[r²SCAN] calcium- and germanium-codoped wurtzite AlN, with 8.33% and 8.33% of cation sites occupied, respectively, zero stress, single Al40Ca4Ge4N48 SQS, homogeneous polarization switching via the nonpolar h-BN-like phase (remark: not checked against measurements): switching barrier = 263.3 meV per formula unit, energy of the reversed state relative to the start, with the dopants left in place = 3.9 meV per formula unit, spontaneous polarization (half the charge switched along c) = 131.4 μC/cm²
[LDA] zinc- and silicon-codoped wurtzite AlN, with 8.33% and 8.33% of cation sites occupied, respectively, (0001) film, +2% biaxial strain, one Al40Zn4Si4N48 SQS, lowest-barrier unconstrained switching path found, 48 f.u. (remark: not checked against measurements): switching barrier = 82.8 meV per formula unit
[r2SCAN+rVV10] polar orthorhombic (Pca21) ZrO2 with Be on 3.12% of the cation sites and compensating vacancies on 1.56% of the O sites, stress-free, one quasi-random Zr31BeO63 cell, uniform polarization reversal with oxygen crossing the cation planes, through Pbcm (remark: not checked against measurements): switching barrier = 135.4 meV per formula unit, energy of the reversed state relative to the start, with the dopants left in place = 13.3 meV per formula unit, spontaneous polarization (half the charge switched along c) = 70.2 μC/cm²
[GGA-PBEsol] polar o-ZrO2 with 3.12% of the cations replaced by Ca and 1.56% of the O sites left vacant as compensation, biaxially strained (+1%) (111) film, single Zr31CaO63 SQS, coherent polarization reversal, O-crossing path through Pbcm (cation planes traversed) (remark: not checked against measurements): switching barrier = 139.4 meV per formula unit, energy of the reversed state relative to the start, with the dopants left in place = -0.5 meV per formula unit, spontaneous polarization (half the charge switched along c) = 66.7 μC/cm²
[r2SCAN+rVV10] wurtzite GaN with compensating vacancies on 2.08% of the cation sites and compensating vacancies on 2.08% of the N sites, stress-free, Ga47N47 cell, lowest unconstrained path found for polarization reversal in 48 formula units (remark: not checked against measurements): switching barrier = 104.3 meV per formula unit
[LDA] polar o-Hf0.5Zr0.5O2 with 6.25% of the cations replaced by La and 1.56% of the O sites left vacant as compensation, (111) film, -3% biaxial strain, one Hf15Zr15La2O63 SQS, lowest-barrier unconstrained switching path found, 32 f.u. (remark: not checked against measurements): switching barrier = 26.5 meV per formula unit
[r²SCAN] Ga,Ta-codoped polar orthorhombic Hf0.5Zr0.5O2 (Pca2₁) with 6.25% Ga and 6.25% Ta on the cation sites, fully relaxed, one Hf14Zr14Ga2Ta2O64 SQS, lowest unconstrained polarization switching pathway found for 32 f.u. (remark: not checked against measurements): switching barrier = 25.2 meV per formula unit
[GGA-PBEsol] Pca2_1 HfO2:(Al,Ce) with 12.5% Al and 6.25% Ce on the cation sublattice and 3.12% charge-compensating V_O on the O sublattice, σ = 0, one Hf26Al4Ce2O62 SQS supercell, coherent polarization reversal with polar/spacer layer exchange (remark: not checked against measurements): switching barrier = 26.2 meV per formula unit, energy of the reversed state relative to the start, with the dopants left in place = 10.8 meV per formula unit, spontaneous polarization (half the charge switched along c) = 38.9 μC/cm²